Simulation summary

HSE06 predicts that interstitial H in amorphous Ga-Zn-O with an Ga/Zn atomic ratio of 2/1 (sample mean) (remark: a learned potential made the glass; not checked against measurements; the RPA puts such levels lower in energy) has a transition level below conduction band (+1/-1, between each charge's most stable site, counting only the hydride at -1) of -0.19 eV and a transition level below conduction band (+1/-1, between each charge's most stable site) of -0.08 eV.

a collision-limit estimate on CCSD(T)//PBE0-D3(BJ) gives the gas-phase reaction ZnCl2(PH3) → ZnCl2 + PH3 (remark: not checked against measurements) a log10 of an upper bound on the high-pressure rate constant in s⁻¹ (200 °C) of 11.1, a log10 of an upper bound on the high-pressure rate constant in s⁻¹ (300 °C) of 11.9 and a log10 of an upper bound on the high-pressure rate constant in s⁻¹ (400 °C) of 12.4.

unimolecular rate theory on ωB97M-V//PBE0-D3(BJ) predicts that gaseous Co(acac)3 (10 Pa in 100 Pa of N2, acac: acetylacetonate) (remark: this method missed its lab check on main-group rates; the fastest channel needs a change of spin, so may be far slower) has a log10 of an upper bound on the total one-step unimolecular decomposition rate in s⁻¹ (100 °C) of -1.6, a log10 of an upper bound on the total one-step unimolecular decomposition rate in s⁻¹ (200 °C) of 3.7, a log10 of an upper bound on the total one-step unimolecular decomposition rate in s⁻¹ (300 °C) of 6.5, a log10 of an upper bound on the total one-step unimolecular decomposition rate in s⁻¹ (400 °C) of 6.8 and a temperature at which an upper bound on the total one-step unimolecular decomposition rate reaches 0.01 s⁻¹ of 95 °C.

PBE0-D3(BJ)//ωB97X-D3(BJ) predicts that the CF3CO⁺ + H + 2e⁻ channel in electron ionization of gaseous CF3CHO (parent molecule: trifluoroacetaldehyde) has a thermochemical threshold energy at 0 K of 12.50 eV.

transition-state theory on rev-vdW-DF2//r²SCAN+rVV10 gives the reaction [C4H10O3P]H* + MoO2Cl2 → [C4H10O3P]MoO2Cl* + HCl at a full inhibitor layer of butylphosphonic acid (bound by BuPO3H2 + OH* → PC4H10O3* + H2O; 4.5 per nm²) on hydroxylated m-ZrO2(-111) with 4.5 bridging OH/nm² (A = 1.33 nm², P = 10 Pa) (remark: not checked against measurements; a chelated product may be lower; the reference layer relaxed to a lower form; the separated products may be too high; with estimated vibrations) a Arrhenius activation energy of desorption of the gaseous product (400 °C) of 0.42 eV and a log10 of the rate constant of desorption of the gaseous product in s⁻¹ (400 °C) of 11.9.

PBE0-D3(BJ) gives gaseous TaF4(OiPr) a shortest Ta-F distance (centre to ligand) of 1.866 Å, a longest Ta-F distance (centre to ligand) of 1.885 Å, a Ta-O distance (centre to ligand) of 1.812 Å, an intrinsic atomic orbital charge on the central Ta of 2.15 e and a Bader charge on the central Ta of 3.19 e.

harmonic transition-state theory on optB88-vdW//rev-vdW-DF2 gives the reaction AlHF2* → AlF2* + H* on W(110) (remark: the same calculation in rev-vdW-DF2 missed its lab check on barriers) a log10 of the forward rate constant in s⁻¹ (200 °C) of 13.0, a log10 of the forward rate constant in s⁻¹ (300 °C) of 13.1, a log10 of the forward rate constant in s⁻¹ (400 °C) of 13.1, a log10 of the backward rate constant in s⁻¹ (300 °C, per site at unit coverages) of 12.6 and a log10 of the reaction probability per collision from the gas (300 °C) of 0.0.

HSE06 gives near-interfacial V_O defect containing 2 added H atoms, a-SiO2 on a-InGaZnO4 (depth in a-SiO2 = 5.6 Å, relative to interface 1) (remark: one site in one model; the passivant doesn't stay bonded at the defect; binding against interstitial H probably comes from the glass's unlike sites, not an attraction; includes a wider rearrangement of the stack; an unsure charge correction; not checked against measurements) a binding energy (positive if bound) relative to 2 separate atoms of interstitial H 4.1 Å into the amorphous SiO2 (Fermi level at mid-gap of amorphous InGaZnO4) of 1.55 eV.